RPBE ΔSCF on r2SCAN+rVV10 geometries run on bare W(110), surface W atom (bonded to 10 W, and to N of the adsorbate; level with the adsorbate-free surface's top heavy atom; one of 4 alike) beside reacted NO (split into N (on W) and O (on W)), coverage 0.88 per nm² (remark: its lab check passed, but had no case like this; other products may be lower) finished: W 4f7/2 XPS peak position on a Fermi-referenced binding-energy scale calibrated with one measured line = 31.40 eV, W 4f7/2 binding energy shift relative to the substrate peak = 0.01 eV